Nb on Ge's site in diamond-cubic Ge (Fd-3m) was studied in HSE06, where its distance from the Nb atom to its nearest neighbour, Ge (charge +1) equals 2.62 Å, its displacement of the Nb atom from the lattice site (charge +1) equals 2.23 Å, its distance from the Nb atom to its nearest neighbour, Ge (charge 0) equals 2.61 Å, its displacement of the Nb atom from the lattice site (charge 0) equals 2.25 Å, its distance from the Nb atom to its nearest neighbour, Ge (charge -1) equals 2.62 Å and its displacement of the Nb atom from the lattice site (charge -1) equals 2.29 Å.
Within r²SCAN+rVV10, the pristine Ni(100) surface (lateral cell area of 0.96 nm²) is found to have a work function of 5.05 eV.